1. Ba2Au3Zn4Ge (P-4m2): rev-vdW-DF2 density of states within about 0.4 eV of the Fermi energy 0.479 states/eV per atom